Calculated properties

Calculations on N2* dissociation to 2 N* on Ir(100) with rev-vdW-DF2 (remark: not checked against measurements) yield a surface reaction energy ΔE, each adsorbate in its own cell of 0.29 eV.

Calculations on the elementary step CH3CHC* + * → CH2CHC* + H* on Rh(100) with RPBE//rev-vdW-DF2 (remark: not checked against measurements) yield a surface reaction energy ΔE, each adsorbate in its own cell of 0.14 eV.

Calculations on CH2N(CH2)CH2CH2N_ads → CH2CH2N(CH2)CH2_ads + N_ads on aluminum-terminated Ni2Al3(10-11) with optB88-vdW//rev-vdW-DF2 (remark: not checked against measurements) yield a surface reaction energy ΔE, each adsorbate in its own cell of -0.83 eV.

With RPBE//rev-vdW-DF2, we obtain for the loss of one O atom from adsorbed HCOOH to the Mo(110) surface, leaving CHOH* and O*, at a (CH3)3CN precoverage of 2.9 per nm² (supercell area of 1.75 nm²) (remark: not checked against measurements) a surface reaction energy ΔE, each adsorbate in its own cell of -1.45 eV.

Calculations on the reaction C2* → 2 C* on Al/Cu-terminated η2-CuAl(001) (axes b < c < a) with rev-vdW-DF2 (remark: not checked against measurements) yield a surface reaction energy ΔE, each adsorbate in its own cell of 0.72 eV.

With rev-vdW-DF2, we obtain for the reaction CH3C(CH2)N* → CH3CN* + CH2* on Si-terminated CoSi2(111) precovered with 16.1 Si per nm² (1.12 nm² cell) (remark: not checked against measurements) a surface reaction energy ΔE, each adsorbate in its own cell of 1.35 eV.

Calculations on bond scission in CH3OH* to give CH3* and OH* on Ru(0001) with a pre-existing CH2CHCH2 adlayer of density 2.9 nm⁻² (supercell area of 1.02 nm²) with optB88-vdW//rev-vdW-DF2 (remark: not checked against measurements) yield a surface reaction energy ΔE, each adsorbate in its own cell of -0.71 eV.

Calculations on the reaction O-H* + O-B(NMe2)2* → (O)2B(NMe2)* + HNMe2 (later ligand exchange; following O-H* + B(NMe2)3 → O-B(NMe2)2* + HNMe2; the grafted B is bonded to one O of the surface) on OH-covered a-SiO2 with 4.1 OH sites per nm² (cell area 1.45 nm²) with HSE06-D3(BJ)//r2SCAN+rVV10 (remark: not checked against measurements; one patch of a glass that a learned potential made) yield an E(separated products) − E(initial state) of 0.26 eV, a reaction energy to the separated products, at the best site found of 0.19 eV, a surface reaction energy before desorption of the gaseous product of -0.24 eV and a desorption energy E_des of the gaseous product of 0.50 eV.